Simulation summary

With HSE, we obtain for SnAlV4 [I422] a bulk modulus K of 133 GPa.

With r²SCAN, we obtain for Fe3YB4O12 [R32] (at 16 GPa) a highest spin moment of any atom of 4.184 μ_B.